Simulation summary

With r²SCAN+rVV10, we obtain for Ti at the coincidence interface between Rh(111) and bilayer graphene (one solute per 0.81 nm² of interface, 13:16 surface-cell match, rotation angle 13.9°, graphene under -1.6% and -1.6% in-plane strain) (remark: not checked against measurements; an idealized interface, with no sites tried inside the graphene; the host has moments that may be an artifact) a free-surface segregation energy from a substitutional site in bulk Rh (negative if bound) (solute on the graphene fracture surface) of 6.09 eV.
Calculations on Co segregated at the Σ3 (112)[1-10] symmetric tilt grain boundary in fcc Rh (solute concentration at the boundary of 1 atom/0.71 nm²) with r2SCAN (remark: not checked against measurements) yield a free-surface segregation energy from a substitutional site in bulk Rh (negative if bound) (solute at its most stable site on either fracture surface) of -0.29 eV.
Calculations on Zr at the coincidence interface of Rh(111) with β-Si3N4(0001) (one solute atom per 1.56 nm², matched at 25:3 surface cells, rotated by 30°, Si3N4 strained by 2% and 2%) with r2SCAN (remark: not checked against measurements; an idealized interface, with no sites tried inside the Si3N4; the host has moments that may be an artifact; the fracture surfaces are metastable) yield a free-surface segregation energy from a substitutional site in bulk Rh (negative if bound) (solute on the Rh fracture surface) of -0.49 eV.
Calculations on Nb at the coincidence interface of Rh(111) with Ti-terminated TiN(111) (one solute atom per 1.00 nm², matched at 16:13 surface cells, rotated by 13.9°, TiN strained by -0.4% and -0.4%) with r2SCAN (remark: not checked against measurements; an idealized interface, with no sites tried inside the TiN; the conductor would break within itself first) yield a free-surface segregation energy from a substitutional site in bulk Rh (negative if bound) (solute on the Rh fracture surface) of -0.32 eV.